Simulation summary

formula & symmetry & case & functional & remark & result \\
\hline
VZr2N3(010) surface & Immm, no. 71 & 8.9 Å film & DFT (LDA) & - & density of states within about 0.2 eV of the Fermi level 0.537 states/eV per atom; largest spin moment on one atom 0.002 μB \\
AlScTe3 & R-3, no. 148 & - & DFT-r2SCAN & - & volume 28.7 Å³ per atom \\
FeW2B2 & P4/mbm, no. 127 & Ni-on-Fe substitution (Ni_Fe), 1 in 6 & PBEsol+DMFT & - & largest lasting moment of a d shell in the paramagnet 1.503 μB; largest instantaneous moment of a d shell 2.127 μB \\
Rh2MnTi & P4/mmm, no. 123 & - & PBEsol+SOC & - & calculated band gap 0.00 eV \\
Pd4Sc2LaMg & R-3m, no. 166 & - & r²SCAN+D3(BJ)-ATM & doubtful: it includes the strain energy of another functional's geometry & formation energy -0.81 eV per atom \\
ZrPt2Se5Te & Cm & sheet, 3 layers & r²SCAN+D3(BJ) & doubtful & ionization energy 5.07 eV \\
Fe10Si(100) surface & C2/m, no. 12 & 14.9 Å film & DFT-HSE06 & - & density of states within about 0.2 eV of the Fermi level 0.333 states/eV per atom; spin polarisation near the Fermi level -20.97 %; largest spin moment on one atom 3.279 μB \\
Bi2La3Te & Immm, no. 71 & neutral Bi antisite on the Te site (Bi_Te), 30-atom cell & DFT-r2SCAN & - & density of states within about 0.4 eV of the Fermi level 0.377 states/eV per atom \\